First-principles data

S at the Σ7 (321)/[1̄11] symmetric tilt GB in bcc Mo (0.93 nm² per solute atom) was studied in r2SCAN (remark: not checked against measurements), where its segregation energy to the free surface, referenced to a substitutional solute in bulk Mo, most favourable site on either fracture surface (negative favours segregation) equals -4.55 eV.